Calculations on a C atom (in C4F4; bonded to 2 F and C, and to Al of the surface) of reacted hexafluorobutadiene (split into 2 × F (on Al) and C4F4 (on Al)) on bare Al(111) slab (adsorption density 0.91 nm⁻²) with RPBE ΔSCF on r2SCAN+rVV10 geometries (remark: not checked against measurements; other products may be lower) yield a vacuum-referenced C 1s binding-energy shift (work function of the adsorbate-free surface added) vs. gas-phase C4F6 (C bonded to 2 F and C) of -4.66 eV.